At the HSE06 hybrid DFT level, Hg2Zn3S4Se (space group R3m) shows a theoretical band gap of 1.38 eV.

At the DFT (PBE) level, AuPb2Ga2 (space group Aea2) shows a theoretical band gap of 0.00 eV.